| Compound | Space group | Method | Result |
|---|---|---|---|
| (100)-oriented Y(TeO3)F surface | #11 | band alignment (HSE06, as a correction to r2SCAN+rVV10) | HSE06 limiting barrier height for carriers from GaAs 0.77 eV; conduction-band discontinuity with respect to GaAs (HSE06 hybrid functional, lowest-energy surface) 0.77 eV; hybrid-functional (HSE06) hole barrier ΔEv from GaAs for the most stable surface 2.20 eV |
| (111)-oriented Cs2GeCl6 surface | #225 | band alignment (HSE06, as a correction to r2SCAN+rVV10) | HSE06 limiting barrier height for carriers from GaAs -0.11 eV; HSE06 conduction band offset relative to GaAs -0.11 eV; Ev(GaAs) − Ev at the HSE06 level 2.13 eV |
| (001)-oriented InBr2F surface | #12 | band alignment (HSE06, as a correction to r2SCAN+rVV10) | HSE06 limiting barrier height for carriers from GaAs -0.33 eV; HSE06 conduction band offset relative to GaAs -0.33 eV; Ev(GaAs) − Ev at the HSE06 level 2.78 eV |